1. K₂NaMnO₄ in Fddd: r²SCAN+U (remark: without LO-TO splitting) ω_max(Γ) 837 cm^-1
2. ordered Hf₀.₂₅Zr₀.₇₅C in Pm-3m: the Boltzmann equation for a metal (on r²SCAN's electron-phonon coupling, with PBEsol's spin-orbit correction) electronic mean free path ℓ at room temperature from r²SCAN, with any spin–orbit coupling correction included 24.0 nm, intrinsic (phonon-limited) resistivity ρ at room temperature 16.53 μΩ·cm, r2SCAN resistivity of a square wire of width 8 nm at room temperature, including any spin-orbit correction 45.0 μΩ·cm, Drude relaxation time at room temperature (r2SCAN, with any spin-orbit correction) 31.7 fs, ρ_max/ρ_min over directions (r2SCAN, SOC-corrected where applicable) 1.00, phonon-limited resistivity at room temperature along the most conductive direction (r2SCAN, with any spin-orbit correction) 16.53 μΩ·cm
3. AuSbAs in P2₁3: r²SCAN ΔE_f -0.02 eV per atom
4. SrCaSi in P-62m: r²SCAN ΔE_f -0.51 eV per atom